{"compound": "tetragonal HgCdS2", "space_group": "P-4m2", "method": "PET-OMat-S (machine-learned potential)", "lattice thermal conductivity (κxx + κyy + κzz)/3 at 300 K [W/(m·K)]": 2.022, "in-plane (⊥ c) lattice thermal conductivity at 300 K [W/(m·K)]": 2.289, "c-axis κ_lat at 300 K [W/(m·K)]": 1.488, "Tr(κL)/3 at 300 K with zero isotopic mass variance [W/(m·K)]": 2.044}
{"compound": "monoclinic Sn7Ge6Si3", "space_group": "Pm", "method": "SevenNet-l3i5 (machine-learned potential)", "modulus of rigidity (Hill average) [GPa]": 18.95, "isotropic Young's modulus in the Voigt–Reuss–Hill (VRH) scheme [GPa]": 51.03, "polycrystalline Poisson's ratio ν (Hill average)": 0.346, "empirically estimated Vickers hardness [GPa]": 2.862, "polycrystalline longitudinal elastic wave velocity vl [km/s]": 3.985, "transverse sound velocity vt of the polycrystalline aggregate [km/s]": 1.932}
{"compound": "monoclinic Al5P2Sb3", "space_group": "C2", "method": "PET-MAD-S 1.6 (machine-learned potential)", "transverse sound velocity vt of the polycrystalline aggregate [km/s]": 3.083, "ΘD (elastic) [K]": 346.5}
{"compound": "orthorhombic CaSr3S4", "space_group": "Cmmm", "method": "vdW-DF-C09", "atomic volume [Å³ per atom]": 25.7}